SiH4 adsorbed on Si-terminated PtSi(011) (axes b < a < c) precovered with 10.1 F per nm², 1.58 nm² cell / rev-vdW-DF2 (remark: the surface itself rearranges; the layer rearranges into a lower form than its reference; an adsorbed state may be short-lived; it may split as it lands; the layer has a lower arrangement that the search missed; may include a further rebuilding of the surface) / d(Si–H) in the adsorbate: 1.49 Å